C15 ZrFe<sub>2</sub> in Fd-3m, Fe<sub>Zr</sub>[0], 24-atom cell, Fe-rich | PET-OMat-S (machine-learned potential) | defect formation energy 0.1 eV
Ru<sub>2</sub>RhCo<sub>2</sub>Al<sub>5</sub> in Pm | DFT-PBEsol | volume 12 Å³/atom
marrite (AgPbAsS<sub>3</sub>), (001) face, 7.3 Å film | WC | electron affinity 3.7 eV
SrAuAs(110) surface in I4<sub>1</sub>md, 12.4 Å film | DFT (r2SCAN) | surface energy 0.6 J/m2
chalcopyrite CuBS<sub>2</sub>, Ni<sub>Cu</sub>, 1 in 8 | DFT-PBEsol | substitution energy 0.4 eV
Ta<sub>2</sub>W<sub>4</sub>PS<sub>9</sub>Se<sub>2</sub> in P1, close pair | rev-vdW-DF2 | density of states within about 0.4 eV of the Fermi level 0.301 states/eV per atom
Co<sub>4</sub>Ag<sub>4</sub>Cu<sub>3</sub>Ru in Cm | DFT (r2SCAN) | density of states within about 0.4 eV of the Fermi level 0.566 states/eV per atom | spin polarisation near the Fermi level -44.31 % | largest spin moment on one atom 2.090 μB
LaTi<sub>2</sub>Ga<sub>4</sub>, thin film exposing the (100) face, about 14 Å thick (on the ordered crystal's own axes), with In for the outermost Ga | DFT-PBEsol | mean distance to the nearest neighbour 2.748 Å | height between the outermost atoms 13.44 Å | distance from a replaced site to the nearest atom of the rest of the film 2.895 Å